DFT results

Compound & Case & Theory & Length of the new Si-N bond in the product [Å] \\
\hline
H-saturated Si(100)-2×1 (two H per dimer, one on each Si) & reaction Si-H* + SiH3(NiPr2) → Si-NiPr2* + SiH4 (ligand's swap with surface hydrogen), 1.18 nm² surface cell & r2SCAN+rVV10 & 1.77 \\